Relaxed structures from a DFT study of interstitial O near the interface of SiO2 on Si0.75Ge0.25(110) strained to Si

They can include metastable forms and reference structures, such as a clean host or a free molecule. Learned potentials proposed many of the starting structures, and made any amorphous part.

A periodic cell (Ge48H12O147Si256, charge -1, net moment 1 μB), relaxed in HSE06:
463
Lattice="10.8886 11.5491 0 -10.8886 11.5491 0 -0.1192 0.8476 31.2664" pbc="T T T"
Si 1.522 15.645 0.549
Si 1.518 4.088 0.568
Si -2.906 6.099 0.559
Si -9.389 11.865 0.639
Si 7.955 13.733 0.635
Si -2.915 17.63 0.642
Si 2.861 6.049 0.669
Si 1.459 7.911 0.688
Si -8.154 9.88 0.722
Si 2.723 9.891 0.723
Si 1.501 11.889 0.659
Si -2.949 13.715 0.665
Si 2.879 17.583 0.68
Si 1.481 19.444 0.657
Si -4.185 8.035 0.814
Si -2.814 9.93 0.811
Si 8.073 9.943 0.813
Si -7.98 13.745 0.793
Si 2.924 13.759 0.781
Si 6.705 15.704 0.816
Si 6.719 8.038 0.856
Si -4.244 11.766 0.877
Si 6.649 11.786 0.856
Si -4.2 15.689 0.855
Si -1.399 6.033 2.435
Si 0.006 0.309 2.516
Si -1.383 2.213 2.464
Si 0.022 4.135 2.467
Si 0.005 11.858 2.53
Si -1.386 13.759 2.477
Si 0.027 15.675 2.458
Si -1.387 17.575 2.472
Ge 0.016 7.954 2.597
Si -1.346 9.927 2.627
Ge 0.024 19.502 2.573
Si -1.341 21.478 2.62
Si 4.025 6.051 2.709
Si -6.891 9.903 2.704
Si 3.995 9.917 2.701
Si 4.036 17.597 2.716
Ge -5.483 7.993 2.784
Ge 5.393 7.998 2.802
Si -5.537 11.796 2.798
Si 5.36 11.806 2.784
Si -6.834 13.727 2.803
Si 4.07 13.744 2.79
Ge -5.485 15.678 2.825
Ge 5.43 15.687 2.801
Si 1.284 4.171 4.497
Si -2.68 6.051 4.478
Si -9.65 11.822 4.547
Si -2.728 13.75 4.473
Si 8.167 13.75 4.465
Si 1.29 15.716 4.489
Si -2.684 17.598 4.497
Si 2.672 6.053 4.605
Si 1.306 7.948 4.622
Ge -8.24 9.905 4.643
Ge -2.7 9.911 4.606
Ge 2.652 9.909 4.643
Ge 8.19 9.909 4.601
Si -4.1 11.844 4.625
Si 1.243 11.826 4.553
Si 6.792 11.846 4.617
Ge 2.621 13.757 4.64
Si 2.674 17.6 4.604
Si 1.304 19.495 4.615
Si -4.058 7.949 4.666
Si 6.828 7.949 4.676
Ge -8.279 13.755 4.651
Si -4.028 15.686 4.67
Si 6.869 15.688 4.659
Si -0.036 0.246 6.511
Ge -1.42 2.172 6.48
Ge -0.02 4.158 6.5
Si 4.084 6.048 6.504
Si -1.39 6.096 6.454
Si -0.024 7.986 6.548
Si -0.035 11.798 6.514
Ge -1.422 13.723 6.483
Ge -0.018 15.705 6.493
Si 5.475 15.7 6.547
Si -1.39 17.643 6.465
Si 4.085 17.597 6.501
Si -5.451 7.976 6.563
Si 5.437 7.976 6.573
Si -6.801 9.903 6.566
Si -1.373 9.895 6.582
Si 4.09 9.906 6.567
Si -5.43 11.813 6.561
Si 5.466 11.812 6.559
Ge -6.813 13.763 6.594
Ge 4.082 13.762 6.587
Si -5.417 15.7 6.56
Si -0.025 19.533 6.551
Si -1.375 21.441 6.582
Ge -2.765 6.069 8.414
Ge -2.766 17.618 8.422
Si 1.333 4.114 8.485
Ge 2.718 6.057 8.472
Si -4.141 8.014 8.517
Si 1.34 8.005 8.463
Si 6.746 8.013 8.526
Si -8.148 9.878 8.5
Si -2.745 9.906 8.494
Si 2.742 9.88 8.499
Si 8.145 9.903 8.496
Ge -9.542 11.821 8.471
Si -4.098 11.822 8.486
Ge 1.347 11.823 8.472
Si 6.794 11.821 8.49
Si -2.764 13.745 8.468
Si 8.126 13.744 8.466
Si -8.189 13.778 8.533
Si 2.704 13.777 8.527
Si -4.114 15.657 8.494
Si 1.336 15.663 8.477
Si 6.775 15.657 8.482
Ge 2.718 17.607 8.469
Si 1.338 19.553 8.475
Si -1.401 2.192 10.392
Si -0.014 4.09 10.413
Ge -1.345 6.069 10.393
Si 4.075 6.092 10.432
Si 0.016 8.03 10.403
Si -1.379 9.909 10.408
Ge -5.489 11.822 10.436
Si -0.038 11.827 10.433
Ge 5.405 11.82 10.444
Si -1.401 13.745 10.39
Si -0.011 15.641 10.404
Ge 5.414 15.679 10.444
Ge -1.343 17.619 10.396
Si 4.077 17.644 10.426
Si 0.018 19.578 10.429
Si -1.379 21.455 10.412
Si -0.037 23.373 10.434
Si -5.458 7.993 10.47
Si 5.426 7.992 10.479
Si -6.855 9.866 10.468
Si 4.033 9.869 10.469
Si -6.883 13.759 10.465
Si 4.008 13.756 10.46
Ge -5.473 15.68 10.459
Si 8.133 13.746 12.32
Si -2.756 13.753 12.316
Si 1.318 15.659 12.344
Ge 2.674 17.625 12.349
Si 1.309 4.106 12.359
Ge -2.756 6.058 12.383
Ge 2.669 6.071 12.353
Si -4.145 7.999 12.424
Si 1.305 8.03 12.364
Si 6.738 7.999 12.435
Si -8.183 9.906 12.415
Ge -2.731 9.91 12.383
Si 2.703 9.909 12.412
Ge 8.158 9.906 12.387
Si -9.547 11.808 12.352
Si -4.116 11.847 12.388
Si 1.338 11.812 12.352
Si 6.773 11.842 12.405
Si -8.219 13.743 12.39
Si 2.673 13.741 12.385
Si 6.78 15.647 12.393
Si -4.107 15.653 12.411
Ge -2.752 17.614 12.383
Si 1.303 19.58 12.405
Ge -1.37 13.782 14.249
Ge -1.372 2.216 14.257
Si 0.001 4.159 14.309
Si -1.361 6.071 14.31
Ge 4.086 6.072 14.34
Si -0.036 7.988 14.288
Si -5.476 11.834 14.301
Ge 0.006 11.788 14.34
Si 5.413 11.83 14.325
Si -6.838 13.73 14.292
Si 4.052 13.725 14.288
Si -5.473 15.631 14.32
Si 5.419 15.626 14.3
Si 0.012 15.717 14.29
Si -1.358 17.626 14.308
Ge 4.1 17.626 14.328
Ge 0.018 23.33 14.343
Si -5.458 8.043 14.38
Si 5.414 8.041 14.389
Si -6.855 9.926 14.382
Si -1.409 9.869 14.373
Si 4.022 9.927 14.386
Si -0.025 19.543 14.359
Si -1.412 21.418 14.379
Si 1.466 15.665 16.142
Si 1.448 4.111 16.17
Ge -2.81 6.067 16.209
Si -4.133 11.832 16.217
Si -8.118 13.734 16.245
Si 2.767 13.721 16.237
Si 6.741 15.642 16.22
Ge -2.825 17.615 16.189
Si 2.707 6.052 16.276
Ge 1.27 7.981 16.294
Si -2.809 9.91 16.268
Si 8.059 9.909 16.262
Si 6.732 11.824 16.271
Si -9.519 11.851 16.321
Si 1.35 11.852 16.32
Ge 8.193 13.74 16.278
Ge -2.704 13.759 16.262
Si -4.172 15.655 16.261
Si 2.737 17.605 16.272
Si -4.202 8.026 16.377
Si 6.667 8.021 16.387
Si -8.146 9.937 16.39
Si 2.693 9.92 16.367
Ge 1.313 19.543 16.37
Si 0.185 15.757 18.05
Si -1.377 17.499 18.04
Si 0.19 4.208 18.102
Si -1.379 5.924 18.09
Si -0.274 7.982 18.131
Si -1.214 2.329 18.187
Si 3.978 6.001 18.249
Si -1.482 9.996 18.196
Si -5.408 11.842 18.184
Si -0.036 11.828 18.244
Si 5.411 11.78 18.233
Si -6.784 13.741 18.189
Si 4.096 13.73 18.183
Si -1.226 13.89 18.163
Si 5.427 15.65 18.162
Si -5.475 15.679 18.234
Si 4.055 17.55 18.208
Si -1.486 21.531 18.163
Si -0.028 23.362 18.233
Si -0.234 19.533 18.252
Si 5.264 7.938 18.373
Si -5.556 7.952 18.386
Si -6.832 9.992 18.4
Si 3.95 9.951 18.402
O -2.292 17.058 19.341
O -2.276 5.449 19.386
O -4.35 11.898 19.441
H -7.709 13.709 19.359
H 3.168 13.754 19.351
O -2.245 14.32 19.382
O 8.643 14.271 19.403
O 0.994 4.399 19.538
O 6.399 11.717 19.549
O 6.379 15.615 19.497
O 1.036 15.901 19.465
O 3.048 6.009 19.602
O -2.346 10.177 19.587
O 8.529 10.151 19.551
O -10.02 11.569 19.586
O 0.842 11.598 19.613
O -4.503 15.663 19.569
O 3.132 17.489 19.564
O -4.654 7.701 19.743
O 6.12 7.667 19.774
O 3.04 10.195 19.764
O -7.731 10.302 19.754
Si -2.96 4.083 19.938
Si -2.929 15.687 19.924
H -1.093 7.767 20.408
Si -3.48 10.963 20.435
Si 1.922 16.868 20.422
Si 1.853 5.394 20.499
Si 7.416 10.867 20.471
Si 0.308 19.477 20.527
Si 1.67 10.577 20.565
Si -9.096 10.663 20.559
O 0.898 9.207 20.88
O 1.048 18.103 20.988
O 1.119 20.806 20.972
O 0.989 6.587 21.129
O -4.423 9.866 21.131
H -0.997 19.514 21.213
Si 0.049 7.896 21.329
Si 6.154 8.159 21.309
Si -4.535 8.251 21.274
O 6.665 9.691 21.286
O -2.844 4.035 21.51
O 8.062 11.89 21.536
O -2.639 15.7 21.482
O -2.852 11.91 21.575
O 2.457 4.533 21.714
O 2.474 16.017 21.661
O -8.935 11.503 21.913
O -5.954 8.01 22.044
O 4.681 8.145 21.99
O 1.855 11.347 21.964
O -3.332 7.569 22.062
O -3.826 18.745 22.26
O 2.936 13.581 22.567
O -7.827 13.681 22.633
O 4.889 15.372 22.565
O -5.988 15.578 22.599
Si 3.289 15.149 22.728
O -0.536 8.104 22.812
Si -7.576 15.268 22.784
Si -2.293 4.561 22.931
O -1.678 6.002 22.875
O -4.325 13.617 22.945
Si -2.188 16.118 22.95
O -1.672 17.661 23.042
Si 7.705 12.324 23.055
Si -3.321 12.366 23.057
O 6.643 13.521 23.106
Si 1.964 12.433 23.155
Si -8.822 12.523 23.159
Si -2.118 7.606 23.264
O -1.107 3.552 23.379
O -0.997 15.172 23.454
Si -2.748 18.795 23.487
Si -6.3 8.247 23.602
Si 4.497 8.287 23.593
O -2.467 9.238 23.639
O 0.567 13.098 23.632
Si 6.041 14.917 23.627
Si -4.843 14.987 23.591
O 0.688 1.657 23.656
O -2.423 20.384 23.663
O -7.554 9.241 23.836
O 6.981 11.09 23.769
O -4.144 11.229 23.821
O -3.56 15.95 23.812
O 3.282 9.271 23.921
O 9.049 12.642 23.869
O -2.012 12.773 23.901
O 7.253 15.951 23.854
Si -0.727 2.219 24.18
O 4.157 6.837 24.238
O 5.884 8.833 24.233
H 0.411 9.249 24.18
Si -0.78 13.753 24.208
O 4.137 18.362 24.231
O 2.925 4.081 24.325
O 2.883 15.543 24.254
O -5.019 8.849 24.367
Si 7.261 9.66 24.411
Si -3.704 9.795 24.447
O -8.199 11.715 24.418
O 2.585 11.696 24.455
H 0.538 20.562 24.594
O 0.886 21.447 24.688
Si -8.416 10.167 24.849
O -2.519 7.14 24.855
O 0.833 9.739 24.899
Si 2.381 10.155 24.938
O -5.558 14.793 25.039
O 5.277 14.759 25.056
O -3.039 18.384 25.051
Si 3.837 15.301 25.547
Si -6.975 15.354 25.588
O -0.764 2.555 25.774
Si 3.729 6.701 25.796
O -0.781 14.054 25.808
Si 3.613 18.206 25.751
O 2.012 18.503 25.845
O 2.152 6.989 25.975
O 7.62 9.897 25.967
O -3.33 10.087 25.999
O -0.586 18.667 26.133
O -1.857 4.921 26.226
Si -1.94 6.549 26.21
O 4.114 5.228 26.341
O -1.825 16.408 26.342
O 3.947 16.727 26.307
Si -2.068 18.003 26.29
O -0.421 7.061 26.377
O -7.963 9.928 26.395
O 2.913 9.969 26.463
H 6.791 12.273 26.455
O 3.192 14.197 26.512
O -6.497 7.763 26.616
O 4.529 7.86 26.581
O -7.623 14.261 26.568
H -4.389 12.334 26.651
Si -1.402 3.53 26.896
Si 0.821 18.579 26.929
Si 6.82 10.905 26.967
Si -1.421 14.975 26.97
Si 0.994 7.071 27.091
O 5.331 10.352 27.143
Si -4.177 10.947 27.065
Si 4.146 9.287 27.249
Si -6.809 9.209 27.27
O -5.586 10.223 27.286
O -2.8 7.04 27.511
O 8.203 14.407 27.64
O -2.736 18.566 27.646
O -2.745 14.345 27.665
O -9.491 12.841 27.821
O 1.381 12.847 27.867
O 0.914 17.317 27.908
O 1.007 19.856 27.885
O 1.131 8.379 28.012
Si -8.218 13.814 27.984
Si 2.652 13.825 27.968
O -0.345 3.777 28.102
O 1.213 5.851 28.11
O -0.391 15.149 28.21
O 7.507 10.871 28.43
O -3.41 10.914 28.494
O 9.889 12.02 28.572
O -1.021 12.055 28.602
O -1.178 9.455 28.719
O 2.191 15.178 28.734
O -1.19 20.972 28.742
O 2.188 3.565 28.813
O -7.081 8.833 28.833
O 3.934 8.913 28.815
O 3.786 13.065 28.839
Si 0.814 16.017 28.83
Si 0.87 4.495 28.868
O -3.494 4.99 28.925
Si -3.451 6.589 28.909
O -7.111 13.02 28.862
Si -10.329 12.107 28.983
Si 0.529 12.154 29.039
Si -3.417 14.904 29.026
Si 7.5 14.947 28.991
O -3.489 16.5 28.963
Si -3.441 18.096 29.012
O -4.961 7.167 29.056
Si 0.371 9.221 29.128
Si -1.951 10.824 29.111
Si 8.947 10.809 29.102
O -4.938 14.396 29.12
O 5.985 14.406 29.093
O -4.944 18.688 29.114
Si 0.374 20.723 29.068
O 1.132 22.151 29.145
O 1.103 10.659 29.263
Si -6.127 7.98 29.831
Si 4.79 8.006 29.847
Si -6.068 13.608 29.943
Si 4.839 13.639 29.917
O -2.567 7.03 30.221
O -2.564 14.47 30.346
O 8.348 14.511 30.318
O -2.554 18.531 30.31
O 0.534 4.803 30.425
O -10.218 12.854 30.417
O 0.57 16.414 30.38
O 0.644 12.933 30.455
O 0.507 20.053 30.53
O 3.779 7.023 30.649
O 0.431 8.545 30.594
O -2.016 10.894 30.722
O 8.846 10.907 30.705
O 3.81 18.514 30.668
O -5.39 9.004 30.845
O -5.352 12.454 30.814
O 5.54 12.477 30.793
O 5.531 9.007 30.873
H -7.324 10.755 30.854
H 3.559 10.755 30.859
O -6.875 14.584 30.946
O 4.018 14.608 30.921
H -5.299 16.576 31.011
H 5.594 16.565 30.983

A periodic cell (Ge48H12O147Si256, charge -2), relaxed in HSE06:
463
Lattice="10.8886 11.5491 0 -10.8886 11.5491 0 -0.1192 0.8476 31.2664" pbc="T T T"
Si 1.519 15.645 0.548
Si 1.517 4.086 0.566
Si -2.907 6.1 0.566
Si -9.389 11.866 0.639
Si 7.955 13.733 0.635
Si -2.914 17.631 0.641
Si 2.861 6.047 0.665
Si 1.459 7.91 0.682
Si -8.154 9.881 0.723
Si 2.724 9.891 0.721
Si 1.502 11.889 0.658
Si -2.948 13.716 0.664
Si 2.876 17.583 0.682
Si 1.479 19.446 0.657
Si -4.186 8.037 0.818
Si -2.813 9.931 0.81
Si 8.072 9.945 0.809
Si -7.979 13.744 0.795
Si 2.923 13.76 0.781
Si 6.704 15.704 0.817
Si 6.718 8.039 0.853
Si -4.244 11.767 0.875
Si 6.646 11.787 0.853
Si -4.199 15.69 0.854
Si -1.4 6.033 2.438
Si 0.006 0.309 2.515
Si -1.384 2.213 2.464
Si 0.022 4.134 2.466
Si 0.005 11.858 2.529
Si -1.386 13.759 2.477
Si 0.026 15.674 2.459
Si -1.388 17.575 2.472
Ge 0.016 7.954 2.591
Si -1.347 9.927 2.625
Ge 0.023 19.503 2.573
Si -1.343 21.478 2.617
Si 4.023 6.05 2.706
Si -6.893 9.904 2.706
Si 3.995 9.916 2.7
Si 4.034 17.597 2.717
Ge -5.485 7.993 2.787
Ge 5.393 7.998 2.8
Si -5.536 11.796 2.796
Si 5.358 11.806 2.782
Si -6.834 13.728 2.804
Si 4.068 13.744 2.79
Ge -5.485 15.679 2.823
Ge 5.428 15.687 2.802
Si 1.283 4.17 4.497
Si -2.681 6.05 4.48
Si -9.651 11.822 4.547
Si -2.728 13.749 4.474
Si 8.166 13.75 4.466
Si 1.288 15.715 4.49
Si -2.685 17.598 4.498
Si 2.672 6.052 4.604
Si 1.305 7.948 4.615
Ge -8.241 9.905 4.644
Ge -2.701 9.91 4.606
Ge 2.651 9.909 4.642
Ge 8.189 9.909 4.6
Si -4.101 11.843 4.625
Si 1.241 11.825 4.553
Si 6.791 11.846 4.616
Ge 2.62 13.756 4.641
Si 2.672 17.6 4.605
Si 1.302 19.495 4.615
Si -4.06 7.948 4.668
Si 6.826 7.949 4.675
Ge -8.279 13.755 4.652
Si -4.029 15.686 4.67
Si 6.867 15.687 4.659
Si -0.037 0.245 6.512
Ge -1.422 2.172 6.482
Ge -0.021 4.157 6.501
Si 4.083 6.047 6.504
Si -1.393 6.096 6.456
Si -0.025 7.984 6.539
Si -0.036 11.797 6.515
Ge -1.424 13.721 6.485
Ge -0.02 15.704 6.494
Si 5.473 15.699 6.548
Si -1.392 17.642 6.466
Si 4.082 17.596 6.503
Si -5.453 7.975 6.566
Si 5.436 7.976 6.573
Si -6.803 9.902 6.568
Si -1.375 9.893 6.582
Si 4.089 9.905 6.566
Si -5.431 11.812 6.562
Si 5.465 11.812 6.559
Ge -6.814 13.763 6.596
Ge 4.08 13.761 6.589
Si -5.418 15.699 6.56
Si -0.026 19.532 6.551
Si -1.377 21.441 6.581
Ge -2.766 6.068 8.417
Ge -2.767 17.617 8.423
Si 1.33 4.114 8.488
Ge 2.717 6.057 8.473
Si -4.143 8.012 8.519
Si 1.338 8.004 8.45
Si 6.744 8.012 8.527
Si -8.149 9.877 8.502
Si -2.746 9.904 8.495
Si 2.74 9.879 8.498
Si 8.143 9.902 8.496
Ge -9.544 11.82 8.473
Si -4.101 11.82 8.487
Ge 1.344 11.82 8.475
Si 6.792 11.821 8.49
Si -2.766 13.743 8.47
Si 8.125 13.744 8.469
Si -8.191 13.778 8.535
Si 2.701 13.774 8.528
Si -4.116 15.655 8.496
Si 1.334 15.661 8.48
Si 6.772 15.656 8.483
Ge 2.716 17.606 8.471
Si 1.336 19.552 8.475
Si -1.403 2.193 10.395
Si -0.016 4.091 10.416
Ge -1.348 6.069 10.398
Si 4.072 6.09 10.436
Si 0.017 8.028 10.388
Si -1.383 9.905 10.409
Ge -5.491 11.822 10.438
Si -0.041 11.822 10.438
Ge 5.403 11.818 10.445
Si -1.403 13.741 10.393
Si -0.013 15.637 10.406
Ge 5.411 15.676 10.445
Ge -1.345 17.617 10.398
Si 4.074 17.642 10.428
Si 0.015 19.578 10.429
Si -1.381 21.455 10.413
Si -0.04 23.373 10.436
Si -5.459 7.991 10.474
Si 5.424 7.991 10.48
Si -6.857 9.864 10.47
Si 4.03 9.867 10.469
Si -6.886 13.758 10.468
Si 4.004 13.754 10.462
Ge -5.475 15.679 10.46
Si 1.299 8.029 12.345
Si -2.757 13.75 12.32
Si 8.132 13.745 12.324
Si 1.316 15.655 12.347
Si 1.305 4.108 12.365
Ge -2.756 6.053 12.392
Ge 2.667 6.073 12.357
Si -4.145 7.997 12.427
Si 6.735 7.998 12.436
Si -8.186 9.906 12.417
Ge -2.731 9.909 12.388
Si 2.699 9.904 12.411
Ge 8.155 9.905 12.387
Si -9.55 11.809 12.354
Si -4.117 11.844 12.388
Si 1.332 11.807 12.36
Si 6.77 11.842 12.407
Si -8.222 13.745 12.394
Si 2.668 13.735 12.387
Si -4.108 15.65 12.414
Si 6.777 15.646 12.392
Ge -2.755 17.612 12.384
Ge 2.671 17.622 12.351
Si 1.301 19.579 12.405
Ge -1.373 2.221 14.265
Si 0 4.165 14.318
Si -1.365 6.079 14.319
Si -0.026 7.985 14.266
Si -5.473 11.833 14.304
Si 5.406 11.823 14.325
Si -6.837 13.727 14.293
Si 4.049 13.722 14.289
Ge -1.37 13.773 14.255
Si -5.477 15.632 14.321
Si 5.417 15.621 14.3
Si 0.009 15.711 14.293
Si -1.358 17.623 14.308
Ge 4.1 17.623 14.326
Ge 0.014 23.333 14.346
Ge 4.079 6.072 14.353
Si -5.46 8.041 14.385
Si 5.408 8.04 14.387
Si -6.855 9.925 14.381
Si -1.411 9.855 14.376
Si 4.011 9.923 14.393
Ge 0.005 11.777 14.353
Si -0.029 19.543 14.357
Si -1.415 21.419 14.381
Si 1.467 15.659 16.144
Si 1.454 4.12 16.177
Ge -2.788 6.071 16.24
Si -4.119 11.81 16.213
Si -8.117 13.739 16.246
Si 2.765 13.712 16.24
Si 6.75 15.656 16.209
Ge -2.831 17.612 16.186
Si 2.683 6.082 16.277
Ge 1.193 7.975 16.307
Si -2.789 9.894 16.288
Si 8.051 9.909 16.261
Si 1.35 11.84 16.338
Si 6.724 11.825 16.272
Si -9.517 11.854 16.322
Ge -2.705 13.75 16.269
Ge 8.187 13.743 16.286
Si -4.175 15.649 16.262
Si 2.734 17.602 16.27
Si -4.196 8.021 16.373
Si 6.66 8.019 16.387
Si -8.144 9.939 16.389
Si 2.663 9.885 16.36
Ge 1.316 19.543 16.364
Si -1.373 17.49 18.031
Si 0.176 4.264 18.095
Si -1.333 6.039 18.107
Si 0.181 15.739 18.051
Si 5.438 15.656 18.149
Si -1.203 2.365 18.184
Si -1.432 9.878 18.195
Si -5.396 11.834 18.178
Si 5.391 11.765 18.227
Si -6.774 13.734 18.186
Si 4.104 13.734 18.182
Si -1.221 13.86 18.172
Si -5.486 15.687 18.232
Si 4.057 17.55 18.202
Si -0.239 19.534 18.238
Si -1.486 21.541 18.156
Si -0.033 23.381 18.231
Si 3.954 6.006 18.256
Si -0.06 11.77 18.251
Si -5.549 7.948 18.386
Si 5.25 7.936 18.371
Si -0.03 7.978 18.368
Si 3.919 9.937 18.397
Si -6.827 9.989 18.399
H 3.172 13.762 19.348
O -2.29 17.057 19.333
O -2.238 5.489 19.391
O -4.33 11.879 19.429
H -7.701 13.699 19.355
O -2.246 14.317 19.381
O 8.659 14.305 19.407
O 0.972 4.443 19.542
O 8.531 10.154 19.548
O 6.385 11.701 19.541
O 6.403 15.653 19.473
O 1.032 15.895 19.469
O 3.06 6.008 19.633
O -2.331 10.139 19.572
O 0.803 11.538 19.633
O -10.025 11.576 19.585
O -4.504 15.667 19.563
O 3.131 17.482 19.557
O -4.657 7.691 19.75
O -7.737 10.3 19.748
O 6.118 7.669 19.769
O 3.03 10.182 19.772
Si -2.936 4.131 19.924
Si -2.929 15.685 19.913
Si -3.452 10.938 20.412
Si 1.919 16.869 20.416
Si 1.843 5.412 20.517
Si 7.41 10.864 20.462
Si 0.301 19.477 20.512
H -1.097 7.8 20.559
Si 1.675 10.569 20.599
Si -9.102 10.663 20.551
O 1.046 18.106 20.978
O 1.108 20.808 20.964
O 0.959 9.231 21.102
O -4.407 9.861 21.129
O 1.022 6.579 21.246
H -1.003 19.51 21.198
Si -4.522 8.248 21.277
Si 6.152 8.159 21.303
O 6.674 9.687 21.289
Si 0.086 7.901 21.422
O -2.859 4.068 21.502
O 8.05 11.895 21.526
O -2.635 15.707 21.473
O -2.832 11.895 21.555
O 2.453 4.49 21.695
O 2.472 16.03 21.667
O 1.915 11.431 21.939
O -8.94 11.493 21.913
O 4.681 8.15 21.987
O -3.328 7.569 22.082
O -5.945 8.015 22.051
O -3.832 18.744 22.259
O 2.983 13.62 22.63
O -7.817 13.66 22.65
O 4.901 15.425 22.576
O -5.987 15.565 22.586
Si 3.303 15.194 22.745
Si -7.575 15.252 22.772
Si -2.289 4.564 22.924
O -1.678 6.004 22.903
O -0.509 8.084 22.919
O -4.299 13.623 22.921
Si -2.189 16.126 22.941
Si 7.69 12.331 23.043
Si -3.3 12.365 23.03
O -1.673 17.669 23.039
O 6.623 13.524 23.092
Si -8.828 12.51 23.16
Si 1.992 12.464 23.165
Si -2.111 7.609 23.288
O -1.1 3.548 23.353
O -0.997 15.185 23.453
Si -2.752 18.8 23.483
Si -6.295 8.253 23.605
Si 4.494 8.292 23.587
O -2.471 9.245 23.647
O 0.591 13.131 23.635
Si 6.044 14.927 23.626
Si -4.836 14.982 23.573
O 0.68 1.645 23.653
O -2.428 20.39 23.658
O -7.565 9.228 23.838
O 6.97 11.096 23.762
O -4.133 11.247 23.812
O -3.562 15.958 23.802
O -3.615 4.385 23.87
O 3.283 9.277 23.92
O 9.032 12.65 23.861
O -1.99 12.773 23.876
Si -0.734 2.219 24.165
O 4.154 6.841 24.232
O 5.88 8.834 24.234
H 0.405 9.218 24.191
Si -0.77 13.763 24.197
O 4.158 18.367 24.244
O 2.932 4.076 24.315
O 2.894 15.606 24.267
O -5.031 8.879 24.377
Si 7.255 9.667 24.402
Si -3.706 9.813 24.445
O -8.219 11.7 24.425
O 2.579 11.699 24.466
H 0.556 20.527 24.53
O 0.879 21.408 24.714
O -2.541 7.148 24.874
O 0.831 9.733 24.897
Si -8.424 10.151 24.854
Si 2.373 10.156 24.935
O -5.55 14.782 25.024
O -3.035 18.39 25.05
O 5.276 14.763 25.055
Si -6.966 15.348 25.572
Si 3.846 15.322 25.553
O -0.773 2.561 25.76
Si 3.73 6.695 25.79
O -0.786 14.056 25.802
Si 3.631 18.212 25.762
O 2.028 18.504 25.854
O 2.152 6.977 25.977
O 7.618 9.906 25.958
O -3.338 10.109 25.999
O -0.578 18.663 26.13
O -1.852 4.929 26.24
Si -1.943 6.557 26.218
O 4.124 5.222 26.328
O -1.828 16.411 26.342
O 3.972 16.738 26.33
Si -2.063 18.007 26.286
O -0.424 7.073 26.375
O -7.959 9.928 26.4
O 2.913 9.965 26.46
H 6.774 12.276 26.451
O 3.186 14.214 26.507
O -6.484 7.772 26.628
O 4.528 7.852 26.581
O -7.611 14.257 26.559
H -4.404 12.349 26.661
Si -1.402 3.53 26.891
Si 0.828 18.582 26.928
Si 6.815 10.907 26.961
Si -1.421 14.977 26.964
Si 0.992 7.073 27.086
O 5.332 10.343 27.149
Si -4.182 10.963 27.07
Si 4.143 9.281 27.245
Si -6.806 9.216 27.278
O -5.586 10.234 27.307
O -2.795 7.047 27.525
O 8.204 14.41 27.64
O -2.729 18.57 27.645
O -2.743 14.347 27.665
O -9.485 12.845 27.819
O 1.384 12.852 27.863
O 0.917 17.322 27.911
O 1.008 19.858 27.886
O 1.135 8.382 28.007
Si -8.21 13.818 27.975
Si 2.654 13.833 27.962
O -0.338 3.762 28.097
O 1.195 5.855 28.112
O -0.39 15.152 28.203
O 7.51 10.881 28.421
O -3.407 10.929 28.494
O 9.893 12.026 28.57
O -1.017 12.061 28.603
O -1.175 9.462 28.713
O 2.19 15.181 28.736
O -1.189 20.979 28.739
O 2.197 3.573 28.798
O -7.083 8.834 28.84
O 3.932 8.908 28.813
O 3.79 13.073 28.83
Si 0.813 16.019 28.828
Si 0.87 4.491 28.863
O -3.488 4.992 28.932
Si -3.448 6.592 28.918
O -7.106 13.025 28.858
Si -10.324 12.112 28.98
Si 0.534 12.158 29.036
Si -3.413 14.907 29.025
Si 7.504 14.949 28.992
O -3.483 16.503 28.963
Si -3.436 18.099 29.009
O -4.96 7.166 29.065
Si 0.374 9.225 29.121
Si -1.947 10.831 29.109
Si 8.948 10.816 29.097
O -4.935 14.402 29.122
O 5.987 14.411 29.094
O -4.94 18.688 29.112
Si 0.375 20.728 29.065
O 1.135 22.155 29.142
O 1.108 10.662 29.258
Si -6.128 7.981 29.836
Si 4.791 8.004 29.843
Si -6.066 13.611 29.942
Si 4.839 13.643 29.913
O -2.566 7.033 30.23
O -2.562 14.472 30.346
O 8.35 14.509 30.318
O -2.551 18.535 30.309
O 0.536 4.791 30.422
O -10.213 12.858 30.414
O 0.566 16.414 30.379
O 0.649 12.935 30.452
O 0.505 20.059 30.529
O 3.782 7.019 30.647
O 0.433 8.548 30.587
O -2.013 10.893 30.721
O 8.843 10.913 30.7
O 3.809 18.513 30.671
O -5.392 9.004 30.85
O -5.352 12.456 30.812
O 5.539 12.479 30.789
O 5.531 9.007 30.87
H -7.325 10.756 30.854
H 3.558 10.756 30.856
O -6.877 14.586 30.945
O 4.016 14.608 30.918
H -5.297 16.576 31.009
H 5.594 16.567 30.983
